First-principles data

gas-phase protolysis Rh(cod)Cp + HBr → Rh(cod)Br + CpH, cod: 1,5-cyclooctadiene by transition-state theory with Eckart tunneling on ωB97M-V//ωB97X-D3(BJ) (remark: this method missed its lab check on rates) → log₁₀ reaction probability per collision (100 °C, high-pressure limit) -13.3, log₁₀ reaction probability per collision (200 °C, high-pressure limit) -11.5, log₁₀ reaction probability per collision (300 °C, high-pressure limit) -10.3, log₁₀ reaction probability per collision (400 °C, high-pressure limit) -9.4